{"formula": "PtO(OH)2⁺ → OH⁺ + PtO(OH) (gas phase)", "xc": "ωB97M-V//ωB97X-D3(BJ)", "remark": "not checked against measurements", "0 K dissociation energy [eV]": 5.71}
{"formula": "gas-phase dissociation GaMe(SiMe3)⁺ → GaMe + SiMe3⁺", "xc": "ωB97M-V//ωB97X-D3(BJ)", "remark": "not checked against measurements", "0 K dissociation energy [eV]": 1.86}
{"formula": "the gas-phase dissociation GaMe2(SiMe3)⁺ → GaMe2 + SiMe3⁺", "xc": "ωB97M-V//ωB97X-D3(BJ)", "remark": "not checked against measurements", "0 K dissociation energy [eV]": 1.56}
{"formula": "rearranged TaH2F3⁺ → TaHF3⁺ + H (gas phase)", "xc": "ωB97M-V//ωB97X-D3(BJ)", "remark": "not checked against measurements", "0 K dissociation energy [eV]": 1.46}